Calculations on the barium yttrium gold telluride BaYAuTe3 (No. 11) with r2SCAN+rVV10 yield a mean net atomic charge of Ba from Bader analysis of 1.40 e, a mean net atomic charge of Y from Bader analysis of 1.86 e, a mean net atomic charge of Au from Bader analysis of -0.31 e and a mean net atomic charge of Te from Bader analysis of -0.99 e.
With r²SCAN, we obtain for the vanadium phosphide V4P3 (No. 63) a d(log moment)/d(log volume) of 8.78 and a K of 160 GPa.
Calculations on the Y-Fe-Ni compound Y2Fe3Ni (No. 166) with r²SCAN yield an imaginary dielectric function ε_2 (interband only) at 3 eV of 13 and an imaginary dielectric function ε_2 (interband only) at 5 eV of 6.7.
Calculations on AuSn3Sb2 (Immm) with r2SCAN+rVV10 yield a mean net atomic charge of Au from Bader analysis of -0.64 e, a mean net atomic charge of Sn from Bader analysis of 0.40 e and a mean net atomic charge of Sb from Bader analysis of -0.28 e.
Calculations on the La-Ni-In compound LaNi2In (No. 51) with r²SCAN yield a 5s-projected electron count per In site in the occupied bands of 1.2, a centre of gravity of the occupied In 5s states with respect to the Fermi energy of -5.90 eV, a 5p-projected electron count per In site in the occupied bands of 2.1 and a centre of gravity of the occupied In 5p states with respect to the Fermi energy of -2.40 eV.
With r2SCAN+rVV10, we obtain for C14H14N2 (P-1) a calculated energy band gap of 2.96 eV.
With r²SCAN, we obtain for GdGe3H2K3O10 (No. 62) an average volume per atom of 15.0 Å³/atom.
Calculations on the Mg-Pd-Ag compound Mg2Pd4Ag3 (No. 12) with r²SCAN yield a mean imaginary part of the interband dielectric function from 800 to 2500 nm of 25.
With r²SCAN, we obtain for Ce2O2Sb (No. 139) an imaginary dielectric function ε_2 (interband only) at 3 eV of 4.4 and an imaginary dielectric function ε_2 (interband only) at 5 eV of 8.1.
With r²SCAN, we obtain for the Sr-La-Al compound Sr2LaAl9 (No. 166) a R at λ = 450 nm of 62 %, a R at λ = 550 nm of 63 %, a R at λ = 633 nm of 67 % and a R at λ = 650 nm of 66 %.
Calculations on LaY2Si6 (P6/mmm) with r²SCAN yield a R at λ = 450 nm of 62 %, a R at λ = 550 nm of 67 %, a R at λ = 633 nm of 69 % and a R at λ = 650 nm of 70 %.
With r²SCAN, we obtain for CGaSbY4 (No. 63) a centre of gravity of the occupied C 2p states with respect to the Fermi energy of -2.49 eV, a 5s-projected electron count per Sb site in the occupied bands of 1.5, a centre of gravity of the occupied Sb 5s states with respect to the Fermi energy of -9.91 eV, a 5p-projected electron count per Sb site in the occupied bands of 3.9 and a centre of gravity of the occupied Sb 5p states with respect to the Fermi energy of -3.14 eV.
With HSE06, we obtain for the yttrium ruthenium fluoride YRuF6 (No. 148) a calculated direct band gap of 2.81 eV.
Calculations on CoCuOS (No. 11) with r²SCAN yield an electric field gradient V_zz at Cu of -6.68 ×10²¹ V/m², an electric field gradient asymmetry η at the copper nucleus of 0.44, a size of the Cu NMR quadrupolar coupling C_Q of 35.6 MHz, a highest nuclear quadrupole resonance frequency of copper of 18.4 MHz, an electric field gradient V_zz at Co of 7.85 ×10²¹ V/m² and an electric field gradient asymmetry η at the cobalt nucleus of 0.22.
Calculations on the strontium hafnium nitride SrHf3N4 (No. 194) with r²SCAN yield a volume-normalized absorption cross section of a small nanosphere in water (400–700 nm) of 39 μm²/μm³ and a volume-normalized absorption cross section of a small nanosphere in water (700–1350 nm) of 7.1 μm²/μm³.
With r²SCAN, we obtain for the lanthanum copper zinc silicide LaCuZnSi2 (No. 119) a L* (CIELAB colour) of 77, a CIE 1976 a* coordinate of 1, a CIE b* of -2 and a CIELAB chroma of 3.